First-principles data

According to MACE-MPA-0 (machine-learned potential), ordered Ta₁.₅Nb₁.₅Pb (Pmm2, no. 25) has a bulk modulus of 156 GPa.
According to DFT (PBE), CaZn₂ (P6/mmm, no. 191) (-1% biaxial strain parallel to (0001)) has a volume of 21.9 Å³/atom.
At the PW91 level, antifluorite Mg₂Pb (ε_[001] = +1.5%, uniaxial) shows a lowest optical phonon at the zone centre (negative if imaginary) of 154.9 cm⁻¹.
According to DFT (LDA), ordered In₀.₇₅Ga₀.₂₅Se (P3m1, no. 156) (+0.5% biaxial strain parallel to (0001)) (remark: doubtful: the gap is so narrow that the bands may be crossed or inverted) has a calculated band gap of 0.05 eV.
According to DFT (PBEsol), TaTi3Si4 (Pmmm) has a volume of 14.5 Å³/atom.
At the MACE-MPA-0 (machine-learned potential) level, L12 AlFe₃ shows a lowest optical phonon at the zone centre (negative if imaginary) of 176.4 cm⁻¹.
At the DFT (PBEsol) level, Mn₆RuPtN₂ (P4/mmm, no. 123) (-0.75% biaxial strain parallel to (001)) (remark: doubtful) shows a volume of 10.8 Å³/atom.
According to DFT (PBEsol), Ni₂OTe (P3m1, no. 156) has a volume of 14.8 Å³/atom.
According to HSE06@PBE, a nanosheet of YLuCl₆ (under an in-plane biaxial strain of +1.5%) has a calculated band gap of 6.91 eV.
At the hybrid DFT (HSE06) level, ordered SnS₀.₅Se₀.₅ (Imma, no. 74) (remark: doubtful: it includes the strain energy of another functional's geometry) shows an energy relative to the R-3m order of 4.710 meV/atom.
According to DFT (PBE), Pb₂Zr₂N₃F₃ (Pmmm, no. 47) has a formation energy of -1.48 eV/atom.
At the PET-OMat-S (machine-learned potential) level, Y3C2Br (P-3m1) (-0.75% biaxial strain in the (0001) plane) shows a volume of 19.6 Å³/atom.
At the DFT (PBEsol) level, NiZnGa₄ (C2/m, no. 12) (-1.5% biaxial strain parallel to (001)) shows a lattice constant a of 6.982 Å, a lattice constant b of 4.010 Å, a lattice constant c of 7.256 Å, a density of 6.977 g/cm³, a mean distance to the nearest neighbour of 2.429 Å and a shortest distance from Zn to its first shell of neighbours of 2.539 Å.
At the DFT (PBE) level, a sheet of ZrSSe (remark: doubtful) shows an ionization potential of 5.89 eV.
At the r2SCAN+rVV10 level, TiN (I4/mmm, no. 139) shows a magnetic moment of 0.15 μB/atom.
At the PET-OMat-S (machine-learned potential) level, TaVC₂ (P4/mmm, no. 123) (remark: without LO-TO splitting) shows a highest zone-center phonon of 672 cm-1.